Calculated properties

Task: estimate the r²SCAN molecular dynamics result for one impact of a neutral 50 eV Ar atom on bare MgO(100) (incident along the normal, aimed at a point 0.1 Å from the middle of the widest gap between the top atoms, on a line that passes 1.40 Å from O at the top and 1.45 Å from Mg at the top, slab at 0 K, at the moment of the greatest force on the projectile) (remark: one trajectory, not a mean).
Answer: force acting on the projectile 30.3 eV/Å, projectile–Mg nearest-neighbor distance 1.69 Å and projectile depth below the topmost host atom (negative if above) -0.67 Å

Task: estimate the DD-r²SCAN result for a vacancy–scandium defect pair (VAl–ScAl) in 2H-AlN (ground-state structure at each charge state q) (remark: not checked against measurements).
Answer: relaxation volume in charge state -3 with the Fermi level at the valence band maximum 12.2 Å^3, relaxation volume in charge state -3 with the Fermi level at the conduction band minimum -8.9 Å^3, linear strain dependence of the formation energy under in-plane biaxial tension on (001), defect charge -3, Fermi level pinned at the valence band edge -797 meV/%, minimum ∂E_form/∂ε over orientations, uniaxial tension along [100] with lateral relaxation, charge state -3, Fermi level at E_v -301 meV/% and formation energy change per unit tensile strain under [100] uniaxial stress, highest value over orientations, q = -3, E_F at the valence band maximum -275 meV/%

Q: What does BEEF-vdW on rescaled rev-vdW-DF2 geometries give for atomic S on the Si/Ti-terminated Ti5Si3(0001) surface (2.1 S atoms/nm², most stable site) (remark: the same calculation in rev-vdW-DF2 missed its lab check on pure metals)?
A: The E_ads(S) vs. H2S(g) − H2(g) (exothermic if < 0) is -3.00 eV.

Q: What does LAK on r²SCAN geometries give for an O atom (bonded to 2 In and 2 Zn; 2.05 Å from the defect) at an O vacancy (charge +2; the missing O was bonded to 4 Zn; nearest metals Zn at 1.9 Å, Zn at 2.2 Å, Zn at 2.4 Å, Zn at 2.7 Å and Zn at 2.9 Å) in amorphous mixed oxide of indium, gallium and zinc in the atomic proportions 1:1:2 (remark: such values missed their lab check; a learned potential made the glass)?
A: The ¹⁷O quadrupolar coupling constant C_Q is 1.28 MHz.

Q: What does r2SCAN give for the 11 O atoms (those within 4 Å of the defect) at interstitial H (charge -1; as H on metal; nearest metals Zn at 1.8 Å, In at 2.0 Å, Zn at 2.0 Å, Ga at 3.1 Å and Zn at 3.6 Å) in amorphous mixed oxide of indium, gallium and zinc in the atomic proportions 1:3:2 (remark: not checked against measurements; a learned potential made the glass; usually not the lowest form at this charge; includes a lasting rearrangement of the glass; without the cell's charged background, about 0.2 eV higher per unit of positive charge)?
A: The mean initial-state chemical shift in O 1s binding energy with respect to the same sites in the defect-free host is 0.02 eV.

Task: estimate the r2SCAN result for an Ge atom occupying an Ti site in amorphous Ti38B25N37 (mean across local environments, one per site) (remark: not checked against measurements; a learned potential made the glass; some hops don't start from their lowest state; sites were chosen for an easy hop of the host's atom).
Answer: binding energy to a neighboring Ti vacancy (positive = attractive) 0.26 eV

Q: What does rev-vdW-DF2//r²SCAN+rVV10 give for the etch step (*Si)3CH + I(g) → (*Si)3C• + HI(g) (I• taking H) on 4H-SiC(000-1) with one H on each top C atom (A = 0.98 nm² per surface cell) (remark: not checked against measurements; on the hexagonally stacked one of this polytype's two terraces; the gas has taken charge in one state, which semilocal DFT tends to put too low; without the halogen atom's spin-orbit coupling)?
A: The E_ads before reaction (negative = bound) is -0.82 eV.

Task: estimate the ωB97M-V/SMD//B3LYP-D4 with 12 explicit outer waters result for [Sn(C6H5O7)(OH)2(H2O)]⁻ in aqueous solution (octahedral, singlet, ligand bound by 1 alcohol O and 2 carboxyl O, protonated at carboxyl O; ligand, in any protonation state: citrate).
Answer: total intrinsic atomic orbital (IAO) charge on the outer waters -0.24 e

Q: What does PBEsol ΔSCF on r²SCAN+rVV10 geometries give for a C atom (in C13H17HfO; bonded to H, 2 C and Hf; one of 8 alike) of the adsorbed product of the step O-H* + Hf(MeCp)2Me(OMe) → O-Hf(MeCp)2(OMe)* + CH4 on hydroxylated monoclinic HfO2(-111), with 2.3 terminal OH and 2.3 bridging OH per nm² (coverage 0.76 per nm²) (remark: not checked against measurements; the product may have lower forms)?
A: The core-level C 1s binding-energy shift (relative to C bonded to H, 2 C and Hf in gaseous Hf(MeCp)2Me(OMe), a mean over 4 such atoms) is -0.11 eV.

Task: estimate the HSE06 result for an interstitial zinc atom (Zn_i) in ordered Mg0.75Cd0.25Te (P-43m) (alloy with an ordered atomic arrangement) (remark: a lower state may be missing; spin-orbit coupling matters here, and is left out; the host's gap may be too narrow; this method missed its lab check).
Answer: charge-state transition level (+2/0) referenced to the VBM 1.67 eV and charge-state transition level (+2/0) under the CBM 1.08 eV

Q: What does LAK + defect scattering theory give for the reconfigured defect derived from C substituting for Mo in Al5Mo (R-3c) (remark: not checked against measurements; a host atom left its site as it relaxed; another form has nearly the same energy)?
A: The orientationally averaged specific residual resistivity (dilute limit) is 79.4 μΩ cm per at.%.

Q: What does rev-vdW-DF2 give for O3 adsorbed on Rh(111) precovered with 1.9 (MeCp) per nm² (1.57 nm² cell) (remark: this method missed its lab check on clean surfaces; an adsorbed state may be short-lived; it may split as it lands)?
A: The binding energy to the surface (negative if bound) is -2.94 eV.